Computed values

Y3Sc2 (space group C2/c), (001) surface, 12.4 Å film by r2SCAN -> density of states within about 0.2 eV of the Fermi level 1.851 states/eV per atom
NbW2Mo4 (space group Fmmm, orthorhombic) by r2SCAN -> density of states within about 0.2 eV of the Fermi level 0.441 states/eV per atom